Computed values

At the LAK on r²SCAN geometries level, an O atom (bonded to 2 In and 1 Zn; 2.98 Å from the defect) at interstitial H (charge -1; as H on metal; nearest metals In at 1.9 Å, In at 2.3 Å, Ga at 3.2 Å, In at 3.2 Å and In at 3.3 Å) in a-InGaZnO4 at a low density of 5.53 g/cm³ (remark: such values missed their lab check; a learned potential made the glass; usually not the lowest form at this charge) shows a quadrupole coupling C_Q of ¹⁷O of -2.51 MHz.